Computed values

Hf(OMe)4 adsorbed on amorphous SiO2 with 4.1 F per nm², coverage 0.69 per nm², reacted: split into HfC3H9O3 (on O) and CH3O (on Si), 1 Hf-O bond opened by RPBE-D3//r²SCAN+rVV10 (remark: not checked against measurements; one small patch, and a learned potential made the glass; counts from the monomer, though the vapour can be largely dimers; the surface is metastable, as it has a lower form; other products may be lower) -> reactive adsorption energy relative to the gas-phase molecule (negative = exothermic) -1.30 eV
HI on a Si(100)-(2×1) slab whose dimers each hold one OH and one H, with all OH on the same side of the row, coverage 0.85 per nm², reacted: split into I (on Si) and H (on Si), 1 I-H bond opened by r²SCAN+rVV10 (remark: not checked against measurements; other products may be lower) -> reactive adsorption energy relative to the gas-phase molecule (negative = exothermic) -0.60 eV